Q: What does PBE give for the (100) face of monoclinic hafnium zirconium silicide HfZrSi2 (P21/m, #11) (5.3 Å thick)?
A: The surface energy is 1.76 J/m2.

Task: estimate the PET-OMat-S (machine-learned potential) result for the (110) face of antifluorite Be2B (9.7 Å thick).
Answer: surface energy 1.93 J/m2

Task: estimate the WC result for the (001) face of monoclinic hafnium titanium oxide HfTiO4 (P2/c, #13) (5.1 Å thick) (remark: doubtful: it includes the strain energy of another functional's geometry).
Answer: surface energy 1.24 J/m2

Q: What does LDA give for the (11-20) surface of In5P4As (R3m) (4.2 Å film) (remark: doubtful: it includes the strain energy of another functional's geometry)?
A: The surface energy is 0.61 J/m2.

Q: What does r2SCAN give for the (010) face of monoclinic Ti-W-Ga compound TiWGa6 (C2/m, #12) (7.6 Å thick) (remark: doubtful: it includes the strain energy of another functional's geometry)?
A: The surface energy is 1.49 J/m2.

Task: estimate the MS2 result for the (0001) surface of Li3Ga2 (R-3m) (9.2 Å film) (remark: doubtful: it includes the strain energy of another functional's geometry).
Answer: surface energy 1.98 J/m2

Task: estimate the PBE result for the (11-20) surface of Ga5P3As2 (R3m) (4.0 Å film).
Answer: surface energy 0.50 J/m2

Task: estimate the SevenNet-l3i5 (machine-learned potential) result for the (100) face of tetragonal cobalt nickel silicide CoNi2Si6 (I4/mmm, #139) (7.6 Å thick).
Answer: surface energy 1.27 J/m2

Q: What does PBEsol give for the (100) face of monoclinic chromium aluminum arsenide Cr2AlAs (P21, #4) (9.3 Å thick) (remark: doubtful)?
A: The surface energy is 1.78 J/m2.

Task: estimate the PBEsol result for the (0001) surface of Gd2O3 (R-3c) (5.0 Å film).
Answer: surface energy 1.26 J/m2

Q: What does WC give for the (110) surface of CsKSnCl6 (F-43m) (7.4 Å film) (remark: doubtful: it includes the strain energy of another functional's geometry)?
A: The surface energy is 0.07 J/m2.

Q: What does PBEsol give for the (010) face of orthorhombic platinum palladium germanide PtPdGe2 (Pmc21, #26) (12.3 Å thick)?
A: The surface energy is 1.87 J/m2.

Task: estimate the PBEsol result for the (100) surface of SnGeO4 (P-421m) (9.2 Å film).
Answer: surface energy 1.09 J/m2

Q: What does PET-OMat-S (machine-learned potential) give for the (110) face of orthorhombic ZrGeSi (F222, #22) (4.4 Å thick)?
A: The surface energy is 1.32 J/m2.

Task: estimate the PBE result for the (010) face of orthorhombic zinc tin oxide Zn2SnO4 (Pbam, #55) (9.7 Å thick).
Answer: surface energy 0.41 J/m2

Task: estimate the MACE-MPA-0 (machine-learned potential) result for the (11-20) face of w-AlN (9.4 Å thick).
Answer: surface energy 2.12 J/m2

Q: What does PET-MAD-S 1.6 (machine-learned potential) give for the (010) surface of Ga2AlP2As (Cm) (5.9 Å film)?
A: The surface energy is 0.90 J/m2.

Task: estimate the PBEsol result for the (10-10) face of trigonal molybdenum niobium arsenide MoNbAs2 (P-3m1, #164) (14.4 Å thick).
Answer: surface energy 1.57 J/m2

Q: What does PET-OMat-S+D3(BJ) (machine-learned potential) give for the (010) face of orthorhombic magnesium zinc oxide MgZn3O4 (Amm2, #38) (4.0 Å thick)?
A: The surface energy is 2.78 J/m2.

Task: estimate the EAM (force field) result for the (0001) surface of MoPb2 (P6222) (7.6 Å film).
Answer: surface energy -0.08 J/m2

Task: estimate the PET-OMat-S (machine-learned potential) result for the (11-20) surface of HgIn (R-3m) (11.1 Å film).
Answer: surface energy 0.28 J/m2

Q: What does r2SCAN give for the (111) face of CaF2-type CoSi2 (18.4 Å thick)?
A: The surface energy is 1.71 J/m2.

Q: What does EAM (force field) give for the (10-10) face of trigonal W-Mo compound WMo2 (P-3m1, #164) (15.4 Å thick)?
A: The surface energy is 2.56 J/m2.

Q: What does spline MEAM (force field) give for the (111) face of bcc Mo (8.2 Å thick)?
A: The surface energy is 3.22 J/m2.
In experiments on Mo (bcc, Im-3m), the mean surface energy is 2.2 J/m².

Q: What does MACE-MPA-0 (machine-learned potential) give for the (001) face of tetragonal zirconium silver germanide ZrAgGe (I4/mmm, #139) (7.2 Å thick)?
A: The surface energy is 1.39 J/m2.

Q: What does PET-MAD-S 1.6 (machine-learned potential) give for the (11-20) face of trigonal Ag-Cu-Al compound AgCuAl3 (P3m1, #156) (4.2 Å thick)?
A: The surface energy is 0.98 J/m2.

Task: estimate the SevenNet-0 (machine-learned potential) result for the (010) surface of Pd2Al (Pnma) (6.2 Å film).
Answer: surface energy 1.43 J/m2

Task: estimate the MACE-MPA-0 (machine-learned potential) result for the (10-10) face of hexagonal zinc telluride ZnTe (P63mc, #186) (7.4 Å thick).
Answer: surface energy 0.29 J/m2
In the lab, ZnTe (F-43m) shows a surface energy of 0.56 J/m² ((110) face, fracture energy, fracture experiments).

Task: estimate the PET-MAD-S 1.6 (machine-learned potential) result for the (100) surface of Hf5TiC6 (C2/m) (9.7 Å film).
Answer: surface energy 3.75 J/m2

Q: What does PET-OMat-S (machine-learned potential) give for the (11-20) face of hexagonal chromium nitride CrN (P-6m2, #187) (6.6 Å thick)?
A: The surface energy is 2.49 J/m2.

Q: What does PBEsol give for the (110) face of tetragonal Ni-Cu compound NiCu5 (P4/mmm, #123) (7.1 Å thick)?
A: The surface energy is 1.98 J/m2.

Q: What does SevenNet-l3i5 (machine-learned potential) give for the (111) face of L12 Fe3Pt (Pm-3m, #221) (8.5 Å thick)?
A: The surface energy is 1.58 J/m2.